{"compound": "H adatom on CsCl-type RuSi(110) with a mixed Ru/Si termination and a preadsorbed Cl coverage of 3.1 nm⁻²", "system": "supercell area of 0.97 nm²", "method": "rev-vdW-DF2", "d_min(H–Ru), adsorbate H to surface Ru [angstrom]": 1.64}